Computed values

chlorine incorporated in place of oxygen in an amorphous In-Ga-O network (In-to-Ga ratio of 1 to 2), on a fourfold-coordinated O site with Ga neighbors at 1.88, 1.94, 2.03 and 2.07 Å in the defect-free host; HISS (remark: a learned potential made the glass; not checked against measurements; one site in one model; includes a lasting rearrangement of the glass); reaction energy of filling the O vacancy (negative if favourable) (from ½Cl2, charge 0 when empty and +1 when filled, Fermi level at the conduction band minimum) -0.03 eV; reaction energy of filling the O vacancy (negative if favourable) (from ½Cl2, charge +2 when empty and +1 when filled, Fermi level at the conduction band minimum) -0.85 eV
m-hafnium(IV) oxide, In–H complex (In$_{Hf}$–H$_{i}$), q = 0; r²SCAN; Bader charge of O (one atom 4.7 Å from the defect's centre) -1.35 e; Bader charge of O (one atom 4.8 Å from the defect's centre) -1.35 e; Bader charge of O (one atom 5.1 Å from the defect's centre) -1.34 e
gas-phase ion-pair formation e⁻ + Me2CO → CH3CO⁺ + CH3⁻ + e⁻, parent molecule: acetone; r²SCAN-D4//ωB97X-D3(BJ) (remark: not checked against measurements); thermochemical threshold energy at 0 K 10.49 eV
amorphous In-Ga-Zn oxide (In:Ga:Zn = 2:2:1), O atom (bonded to 1 In, 1 Ga and 1 Zn at 1.80 to 2.08 Å), defect-free, quenched sample 4; HSE06 on r²SCAN geometries (remark: such values missed their lab check; a learned potential made the glass); quadrupole coupling C_Q of ¹⁷O 4.97 MHz